Simulation summary

1. monoclinic HfZrTi2Si8 in #8, (001) in-plane biaxial strain of +2.4%: PET-OMAD-S (machine-learned potential) atomic volume 15.5 Å3/atom
2. rhombohedral Li2CuMn3O8 in #166: PBE+U atomic volume 10.3 Å3/atom